First-principles data

At the a learned potential, on a structure that the potential relaxed and DFT didn't level, triclinic F18La5Lu (P1) shows a volume of the MLFF-optimized structure without DFT optimization of 13.04 Å³/atom, a ΔEf with both energy and relaxation from an ML potential instead of DFT of -4.465 eV atom⁻¹ and a MLIP energy above competing phases (MLIP-relaxed structure, no DFT relaxation) of 19 meV/atom.
According to a learned potential, on a structure that the potential relaxed and DFT didn't, Pb2TiTeO6 (I4mm) has a volume of the MLFF-optimized structure without DFT optimization of 14.67 Å³/atom, a ΔEf with both energy and relaxation from an ML potential instead of DFT of -1.712 eV atom⁻¹ and a MLIP energy above competing phases (MLIP-relaxed structure, no DFT relaxation) of 125 meV/atom.
At the a learned potential, on a structure that the potential relaxed and DFT didn't level, CsCu3S3 (P6322) shows a volume of the MLFF-optimized structure without DFT optimization of 31.13 Å³/atom, a ΔEf with both energy and relaxation from an ML potential instead of DFT of -0.378 eV atom⁻¹ and a MLIP energy above competing phases (MLIP-relaxed structure, no DFT relaxation) of 189 meV/atom.
According to a learned potential, on a structure that the potential relaxed and DFT didn't, trigonal Sb3Sn4Te2 (P-3m1) has a volume of the MLFF-optimized structure without DFT optimization of 29.25 Å³/atom, a ΔEf with both energy and relaxation from an ML potential instead of DFT of -0.099 eV atom⁻¹ and a MLIP energy above competing phases (MLIP-relaxed structure, no DFT relaxation) of 54 meV/atom.
According to a learned potential, on a structure that the potential relaxed and DFT didn't, orthorhombic ClGe2Pt2Rb3 (Cmcm) has a volume of the MLFF-optimized structure without DFT optimization of 31.33 Å³/atom, a ΔEf with both energy and relaxation from an ML potential instead of DFT of -0.746 eV atom⁻¹ and a MLIP energy above competing phases (MLIP-relaxed structure, no DFT relaxation) of 63 meV/atom.
According to a learned potential, on a structure that the potential relaxed and DFT didn't, monoclinic Ag4Te4Tl (C2/m) has a volume of the MLFF-optimized structure without DFT optimization of 26.98 Å³/atom, a ΔEf with both energy and relaxation from an ML potential instead of DFT of -0.089 eV atom⁻¹ and a MLIP energy above competing phases (MLIP-relaxed structure, no DFT relaxation) of 35 meV/atom.
At the a learned potential, on a structure that the potential relaxed and DFT didn't level, RbIr2As4 (I4/mmm) shows a volume of the MLFF-optimized structure without DFT optimization of 22.92 Å³/atom, a ΔEf with both energy and relaxation from an ML potential instead of DFT of -0.180 eV atom⁻¹ and a MLIP energy above competing phases (MLIP-relaxed structure, no DFT relaxation) of 335 meV/atom.
At the a learned potential, on a structure that the potential relaxed and DFT didn't level, orthorhombic Ir3Sb2Ta3Zn (Imm2) shows a volume of the MLFF-optimized structure without DFT optimization of 18.98 Å³/atom, a ΔEf with both energy and relaxation from an ML potential instead of DFT of -0.466 eV atom⁻¹ and a MLIP energy above competing phases (MLIP-relaxed structure, no DFT relaxation) of 33 meV/atom.
According to a learned potential, on a structure that the potential relaxed and DFT didn't, monoclinic S2SeZr2 (Cc) has a volume of the MLFF-optimized structure without DFT optimization of 20.42 Å³/atom, a ΔEf with both energy and relaxation from an ML potential instead of DFT of -1.724 eV atom⁻¹ and a MLIP energy above competing phases (MLIP-relaxed structure, no DFT relaxation) of 33 meV/atom.
According to a learned potential, on a structure that the potential relaxed and DFT didn't, hexagonal BaS3Si (P6_3/mmc) has a volume of the MLFF-optimized structure without DFT optimization of 21.62 Å³/atom, a ΔEf with both energy and relaxation from an ML potential instead of DFT of -1.404 eV atom⁻¹ and a MLIP energy above competing phases (MLIP-relaxed structure, no DFT relaxation) of 197 meV/atom.
According to a learned potential, on a structure that the potential relaxed and DFT didn't, tetragonal AsHgKRu (P4/nmm) has a volume of the MLFF-optimized structure without DFT optimization of 25.09 Å³/atom, a ΔEf with both energy and relaxation from an ML potential instead of DFT of -0.318 eV atom⁻¹ and a MLIP energy above competing phases (MLIP-relaxed structure, no DFT relaxation) of 26 meV/atom.
According to a learned potential, on a structure that the potential relaxed and DFT didn't, Y2Cu3 (I4/mmm) has a volume of the MLFF-optimized structure without DFT optimization of 18.72 Å³/atom, a ΔEf with both energy and relaxation from an ML potential instead of DFT of -0.181 eV atom⁻¹ and a MLIP energy above competing phases (MLIP-relaxed structure, no DFT relaxation) of 64 meV/atom.
At the a learned potential, on a structure that the potential relaxed and DFT didn't level, monoclinic F2PbTe2Tl (P2_1/m) shows a volume of the MLFF-optimized structure without DFT optimization of 26.78 Å³/atom, a ΔEf with both energy and relaxation from an ML potential instead of DFT of -1.156 eV atom⁻¹ and a MLIP energy above competing phases (MLIP-relaxed structure, no DFT relaxation) of 86 meV/atom.
According to a learned potential, on a structure that the potential relaxed and DFT didn't, hexagonal BNb2Si3Zr3 (P6_3/mcm) has a volume of the MLFF-optimized structure without DFT optimization of 16.04 Å³/atom, a ΔEf with both energy and relaxation from an ML potential instead of DFT of -0.865 eV atom⁻¹ and a MLIP energy above competing phases (MLIP-relaxed structure, no DFT relaxation) of 45 meV/atom.
At the a learned potential, on a structure that the potential relaxed and DFT didn't level, tetragonal BeCoNb4 (P4/mcc) shows a volume of the MLFF-optimized structure without DFT optimization of 15.06 Å³/atom, a ΔEf with both energy and relaxation from an ML potential instead of DFT of -0.096 eV atom⁻¹ and a MLIP energy above competing phases (MLIP-relaxed structure, no DFT relaxation) of 31 meV/atom.
At the a learned potential, on a structure that the potential relaxed and DFT didn't level, hexagonal Al3BGe2Sc3 (P-62m) shows a volume of the MLFF-optimized structure without DFT optimization of 16.09 Å³/atom, a ΔEf with both energy and relaxation from an ML potential instead of DFT of -0.523 eV atom⁻¹ and a MLIP energy above competing phases (MLIP-relaxed structure, no DFT relaxation) of 124 meV/atom.
At the a learned potential, on a structure that the potential relaxed and DFT didn't level, orthorhombic Al8Os3WY2 (Cmcm) shows a volume of the MLFF-optimized structure without DFT optimization of 16.80 Å³/atom, a ΔEf with both energy and relaxation from an ML potential instead of DFT of -0.480 eV atom⁻¹ and a MLIP energy above competing phases (MLIP-relaxed structure, no DFT relaxation) of 85 meV/atom.
At the a learned potential, on a structure that the potential relaxed and DFT didn't level, monoclinic MnNa2O4Zn (P2/c) shows a volume of the MLFF-optimized structure without DFT optimization of 10.21 Å³/atom, a ΔEf with both energy and relaxation from an ML potential instead of DFT of -1.898 eV atom⁻¹ and a MLIP energy above competing phases (MLIP-relaxed structure, no DFT relaxation) of 2 meV/atom.
According to a learned potential, on a structure that the potential relaxed and DFT didn't, orthorhombic Cs2GePt (Cmcm) has a volume of the MLFF-optimized structure without DFT optimization of 48.74 Å³/atom, a ΔEf with both energy and relaxation from an ML potential instead of DFT of -0.239 eV atom⁻¹ and a MLIP energy above competing phases (MLIP-relaxed structure, no DFT relaxation) of 11 meV/atom.
At the a learned potential, on a structure that the potential relaxed and DFT didn't level, tetragonal H2RhSr2 (I4/mmm) shows a volume of the MLFF-optimized structure without DFT optimization of 20.78 Å³/atom, a ΔEf with both energy and relaxation from an ML potential instead of DFT of -0.411 eV atom⁻¹ and a MLIP energy above competing phases (MLIP-relaxed structure, no DFT relaxation) of 50 meV/atom.
According to a learned potential, on a structure that the potential relaxed and DFT didn't, trigonal Ba3F4Sb (P-3m1) has a volume of the MLFF-optimized structure without DFT optimization of 24.56 Å³/atom, a ΔEf with both energy and relaxation from an ML potential instead of DFT of -3.268 eV atom⁻¹ and a MLIP energy above competing phases (MLIP-relaxed structure, no DFT relaxation) of 178 meV/atom.
At the a learned potential, on a structure that the potential relaxed and DFT didn't level, NaAlAs4 (F222) shows a volume of the MLFF-optimized structure without DFT optimization of 25.00 Å³/atom, a ΔEf with both energy and relaxation from an ML potential instead of DFT of -0.321 eV atom⁻¹ and a MLIP energy above competing phases (MLIP-relaxed structure, no DFT relaxation) of 60 meV/atom.
At the a learned potential, on a structure that the potential relaxed and DFT didn't level, monoclinic Bi2F2O2Pb3 (P2/m) shows a volume of the MLFF-optimized structure without DFT optimization of 24.25 Å³/atom, a ΔEf with both energy and relaxation from an ML potential instead of DFT of -1.166 eV atom⁻¹ and a MLIP energy above competing phases (MLIP-relaxed structure, no DFT relaxation) of 118 meV/atom.
According to a learned potential, on a structure that the potential relaxed and DFT didn't, hexagonal Cs2Cu3S3 (P6_3/mcm) has a volume of the MLFF-optimized structure without DFT optimization of 27.12 Å³/atom, a ΔEf with both energy and relaxation from an ML potential instead of DFT of -0.687 eV atom⁻¹ and a MLIP energy above competing phases (MLIP-relaxed structure, no DFT relaxation) of 89 meV/atom.